Formula, Space group, Theory, Energy of mixing from In3P2As and In3P2Sb in the Cm structure [meV/atom]
In₆P₄SbAs, No. 8, Hartree-Fock, 3.054